First-principles data

[HSE] C on N's site in a stack of amorphous HfO2 between TiN(001) electrodes with 5.2 more O per nm², interface 1, electrode-side interfacial plane, coordination 1 Hf + 5 Ti, 8.6×10^13 cm^-2 (remark: one site in one model; not checked against measurements): formation energy at the electrode's Fermi level (against graphite and N2 molecules) = 1.91 eV
[HSE] a Ti vacancy in a stack of amorphous HfO2 and amorphous SiO2 between TiN(001) electrodes with 1.7 more O per nm², 4.2 Å inside the electrode from interface 1 (with the amorphous HfO2), at a site bonded to 6 N, 8.6×10¹³ per cm² (remark: one site in one model; a hybrid's energy for a metal is a doubtful reference; not checked against measurements): formation energy at the electrode's Fermi level (against hcp Ti) = 2.67 eV